Computed values

r2SCAN on r2SCAN+rVV10 geometries gives the reaction Hf-N + H2 → Hf-H + H-N of one molecule with one Hf-N bond in amorphous Hf2Si2O5N2 (at one 2.01 Å bond picked for a low transition state, with the attacked Hf bonded to 3 O and 2 N, and the leaving N to 4 Hf at angles of 96°, 103° and 151° to the bond) (remark: barely checked against measurements; a learned potential made the glass; probably about 0.2 eV too low, to judge by coupled cluster on molecules; the search is unsure in glasses with a metal; the attacked bond doesn't fully break) a transition-state energy relative to the gas-phase molecule and pristine glass of 0.61 eV and an activation energy Ea from the lowest-energy pre-reaction state at the bond of 0.42 eV.
rev-vdW-DF2//r2SCAN+rVV10 predicts that the etch step (*O)3Si(CH3) + Cl(g) → (*O)3Si(CH2•) + HCl(g) (Cl• taking H) on OH-terminated SiO2(101) (α-cristobalite, single silanols, 4.9 OH nm⁻²) (in-plane cell area of 1.63 nm²) (remark: r2SCAN+rVV10 missed its lab check on barriers; semilocal DFT tends to lower or remove radicals' barriers; without the halogen atom's spin-orbit coupling) has a TS energy relative to isolated reactants of -0.34 eV.
ωB97M-V//r2SCAN+rVV10 predicts that the reaction Co(CO)3(NO) → Co(CO)2(NO)* + CO (neutral ligand's displacement) on hydroxylated monoclinic HfO2(-111) with 2.3 terminal and 2.3 bridging OH/nm² (surface supercell of 1.31 nm²) (remark: not checked against measurements; a higher saddle may lie on the way; its electronic state is in doubt) has an ETS relative to separated reactants of -0.13 eV and an Eb,rev referenced to the adsorbed products of 0.23 eV.
r2SCAN on r2SCAN+rVV10 geometries predicts that the reaction W-O + H2S → W-SH + H-O of one molecule with one W-O bond in amorphous WO3 (at one 1.7 Å bond picked for a low transition state, with the attacked W bonded to 4 O, and the leaving O to 1 W) (remark: barely checked against measurements; a learned potential made the glass; other bonds change too; its cells are open ones, with large voids; probably about 0.2 eV too low, to judge by coupled cluster on molecules; the search is unsure in glasses with a metal; the attacked bond doesn't fully break) has a transition-state energy relative to the gas-phase molecule and pristine glass of -0.03 eV.
RPBE//r2SCAN+rVV10 predicts that the ligand transfer O* + NbCl5 → O-NbCl4* + Cl*, which hands Cl to a top Al atom (originally bonded to 3 O) on clean a-Al2O3 (cell area 1.11 nm²) (remark: not checked against measurements; a higher saddle may lie on the way; one patch of a glass that a learned potential made) has a transition state energy with respect to the separated reactants of -0.31 eV and an activation energy of the reverse reaction of 0.44 eV.
rev-vdW-DF2//r2SCAN+rVV10 predicts that the etch step (*Si)2(*SiCl)SnCl + Cl(g) → Sn-Cl-Si, with the radical bridging the two atoms whose bond has parted (Cl• breaking the Sn-Si back bond, from the Sn side; Sn in place of the reacting Si atom) on (2×1)-reconstructed Si(100) carrying one Cl on every dimer atom (cell area 1.18 nm²) (remark: r2SCAN+rVV10 missed its lab check on barriers; a barrierless path may exist; its electronic state is in doubt; other bonds change too; semilocal DFT tends to lower or remove radicals' barriers; the saddle may be that of another motion; without the halogen atom's spin-orbit coupling) has a transition state energy with respect to the separated reactants of -0.36 eV.
rev-vdW-DF2 on r2SCAN+rVV10 geometries gives the reaction Si-H + HCl → Si-Cl + H2 of one molecule with one Si-H bond in hydrogenated amorphous silicon, with 10% H (modelled as H12Si108) (at one 1.49 Å bond picked for a low transition state, with the attacked Si bonded to H at 1.49, Si at 2.34, Si at 2.36 and Si at 2.37 Å, and the leaving H to 1 Si) (remark: barely checked against measurements; a learned potential made the glass; other bonds change too; some cells of the glass have a lower form; probably about 0.2 eV too low, to judge by coupled cluster on molecules; the highest of 3 saddles; a higher saddle may lie on the way) a transition-state energy relative to the gas-phase molecule and pristine glass of 0.66 eV.
PBE0-D3(BJ) on r2SCAN+rVV10 geometries gives the reaction Si-O + H2 → Si-H + H-O of one molecule with one Si-O bond in amorphous La2Si2O7 (mean over 3 typical bonds) (remark: barely checked against measurements; a learned potential made the glass; probably about 0.2 eV too low, to judge by coupled cluster on molecules; the search is unsure in glasses with a metal; at some sites the attacked bond doesn't fully break) a transition-state energy relative to the gas-phase molecule and pristine glass of 2.41 eV.
r2SCAN on r2SCAN+rVV10 geometries predicts that the reaction Se-Se + H2 → Se-H + H-Se of one molecule with one Se-Se bond in vitreous As2Se3 (single bond picked as typical, 2.36 Å, attacked Se with Se/As neighbour counts 1/1, leaving Se with Se/As counts 1/1, angle 97° to the bond) (remark: barely checked against measurements; a learned potential made the glass; other bonds change too; probably about 0.2 eV too low, to judge by coupled cluster on molecules) has a transition-state energy relative to the gas-phase molecule and pristine glass of 1.59 eV and an activation energy Ea from the lowest-energy pre-reaction state at the bond of 0.97 eV.
r2SCAN+rVV10 gives the reaction Zn-O + H2O → Zn-OH + H-O of one molecule with one Zn-O bond in vitreous ZnSnO3 (at one 1.98 Å bond picked for a low product, with the attacked Zn bonded to 5 O, and the leaving O to 2 Zn and 2 Sn at angles of 94°, 102° and 108° to the bond) (remark: barely checked against measurements; a learned potential made the glass; other bonds change too; probably about 0.2 eV too low, to judge by coupled cluster on molecules; the search is unsure in glasses with a metal; the attacked bond doesn't fully break) a transition-state energy relative to the gas-phase molecule and pristine glass of 1.00 eV.
r2SCAN on r2SCAN+rVV10 geometries predicts that the reaction Al-O + NH3 → Al-NH2 + H-O of one molecule with one Al-O bond in vitreous Al2SiO5 (at one 1.72 Å bond selected for low transition-state and product energies, attacked Al coordinated by 4 O, leaving O by 2 Al, Al–O–Al angle 169°) (remark: barely checked against measurements; a learned potential made the glass; other bonds change too; probably about 0.2 eV too low, to judge by coupled cluster on molecules; the search is unsure in glasses with a metal; the attacked bond doesn't fully break) has a transition-state energy relative to the gas-phase molecule and pristine glass of -0.12 eV.
PBE0-D3(BJ) on r2SCAN+rVV10 geometries gives the reaction Si-O + H2 → Si-H + H-O of one molecule with one Si-O bond in vitreous MgSiO3 (for a representative 1.63 Å bond between the Si under attack (bound to 4 O) and the leaving-group O (bound to 1 Si and 2 Mg, at 117° and 125° to the bond)) (remark: barely checked against measurements; a learned potential made the glass; other bonds change too; probably about 0.2 eV too low, to judge by coupled cluster on molecules; the search is unsure in glasses with a metal; the highest of 3 saddles; a higher saddle may lie on the way) a transition-state energy relative to the gas-phase molecule and pristine glass of 2.38 eV.